Within rev-vdW-DF2, the reaction MoO2Cl2* → MoOCl2* + O* on Mo(110) precovered with 7.1 CH3 per nm² (1.12 nm² cell) (remark: the saddle has no imaginary mode on a rigid slab) is found to have a Mo-O distance in the transition state (breaking bond) of 2.91 Å, a net Bader charge on the adsorbate in the transition state of -2.17 e and a zero-point correction to the forward barrier of -0.02 eV.